- CoAl13Nb12 (P2/m, #10), far configuration: r²SCAN minimum Co–Co separation 5.162 Å
- Co2S25 (P1, #1), short dopant–dopant distance: rVV10 minimum Co–Co separation 2.796 Å
- Al8Rh7Co (Cmmm, #65), middle dopant–dopant configuration: r²SCAN minimum Co–Co separation 4.187 Å
- Ni2CoFe5 (P2/m, #10), far configuration: r²SCAN minimum Co–Co separation 4.011 Å
- Sc2Mo2Cr7Co (Cmm2), close pair: r²SCAN minimum Co–Co separation 2.516 Å